{"compound": "Sc2S3(001)", "space_group": "No. 70", "system": "5.5 Å thick film", "method": "r2SCAN+D3(BJ)", "surface energy [J/m²]": 0.83}
{"compound": "HfRu2Ge(110)", "space_group": "No. 225", "system": "6.6 Å thick film", "method": "SevenNet-0 (machine-learned potential)", "surface energy [J/m²]": 1.54}
{"compound": "GaAl4PAs4(010)", "space_group": "No. 44", "system": "10.0 Å thick film", "method": "HSE06", "ionization energy [eV]": 5.80}
{"compound": "ZrIr2In", "space_group": "No. 123", "system": "V_Zr^{0} defect, 32 atoms per supercell, pure elements as reference", "method": "PBEsol", "formation energy [eV]": 2.86}
{"compound": "Ta3Pd", "space_group": "No. 223", "system": "C_i^{0} defect, 32-atom cell, Pd-rich growth conditions", "method": "r2SCAN-L", "remark": "doubtful: it includes the strain energy of another functional's geometry", "formation energy [eV]": 1.44}
{"compound": "SnSi3C2Ge2", "space_group": "No. 156", "method": "HSE06", "density of states within about 0.4 eV of the Fermi level [states/eV per atom]": 0.065}
{"compound": "ZrIr4Sn6", "space_group": "I-42m", "system": "(001) surface, 4.8 Å film", "method": "PET-OMAD-S (machine-learned potential)", "surface energy [J/m²]": 1.28}
{"compound": "Ba2La4As3N2(101)", "space_group": "No. 139", "system": "9.5 Å thick film", "method": "PBEsol", "density of states within about 0.2 eV of the Fermi level [states/eV per atom]": 0.530}
{"compound": "ordered Mg1.5Zn0.5Au(110)", "space_group": "No. 123", "system": "11.7 Å thick film", "method": "MVS", "density of states within about 0.2 eV of the Fermi level [states/eV per atom]": 0.270}
{"compound": "Ti4V3C3N4", "space_group": "No. 160", "method": "LDA", "density of states within about 0.4 eV of the Fermi level [states/eV per atom]": 0.501}
{"compound": "RbScO2(110)", "space_group": "No. 122", "system": "8.4 Å thick film", "method": "HISS", "remark": "doubtful: it includes the strain energy of another functional's geometry", "surface energy [J/m²]": 1.05}
{"compound": "Sr7In3O2", "space_group": "P2/m", "system": "neutral Sr vacancy (site 4 of 4), 24-atom cell", "method": "r²SCAN", "density of states within about 0.4 eV of the Fermi level [states/eV per atom]": 0.487}
{"compound": "SnSSe", "space_group": "C2/c", "system": "sheet, 2 layers", "method": "HSE06+D3", "cleavage energy [J/m²]": 0.22}
{"compound": "Ca2Ir2Al3(100)", "space_group": "No. 12", "system": "9.4 Å thick film", "method": "r2SCAN+rVV10", "density of states within about 0.2 eV of the Fermi level [states/eV per atom]": 0.560}
{"compound": "Ir(0001)", "space_group": "No. 194", "system": "4.4 Å thick film", "method": "r²SCAN", "surface energy [J/m²]": 2.48}
{"compound": "double perovskite LiLa2MoO6", "system": "V_Mo^{0} defect, 40 atoms per supercell", "method": "HSE03", "remark": "doubtful", "calculated widest gap near the Fermi level [eV]": 1.485}
{"compound": "ScHfIrCo", "space_group": "No. 216", "method": "PBEsol", "bulk modulus [GPa]": 173}
{"compound": "Fe2Co4CGe2", "system": "thin film exposing the (101) face, t_film ≈ 12 Å, surface ∥ parent {111}_cubic, outermost Co → Rh", "method": "HSE06", "density of states within about 0.2 eV of the Fermi level [states/eV per atom]": 0.150, "spin polarisation near the Fermi level [%]": 75.05, "largest spin moment on one atom [μB]": 2.957}
{"compound": "MgIn2Bi", "space_group": "No. 123", "system": "Ge_In defect, on 1 of 16 sublattice sites", "method": "r²SCAN", "remark": "doubtful: this method may have relaxed the cell to another structure than the given one", "lattice constant c [Å]": 5.574, "mean distance from the doped site to its 12 nearest neighbours [Å]": 3.283, "change in volume per atom [%]": -0.642}
{"compound": "Zr2ZnN", "space_group": "No. 194", "system": "V_Zr^{0} defect, 32 atoms per supercell, pure elements as reference", "method": "rev-vdW-DF2", "remark": "doubtful: it includes the strain energy of another functional's geometry", "formation energy [eV]": 3.56}
{"compound": "SrSnF6", "space_group": "No. 149", "system": "Li_i^{0} defect, 24 atoms per supercell, pure elements as reference", "method": "SevenNet-l3i5 (machine-learned potential)", "formation energy [eV]": -2.23}
{"compound": "Ba3Sr2Nb4O15", "space_group": "P3m1", "method": "HSE06", "calculated band gap [eV]": 4.21}
{"compound": "Ti2Ta", "space_group": "P6/mmm", "method": "PET-MAD-S 1.6 (machine-learned potential)", "shear modulus (Hill average) [GPa]": 33.97, "Young's modulus (Hill average) [GPa]": 93.29, "elastic constant C11 [GPa]": 191.2, "elastic constant C12 [GPa]": 85.53, "elastic constant C13 [GPa]": 90.68, "elastic constant C33 [GPa]": 186.4}
{"compound": "Ni2AuSe3", "space_group": "P-3m1", "system": "Pt substituting for Ni (6-fold site), 1 in 12", "method": "PBEsol", "substitution energy [eV]": -0.04}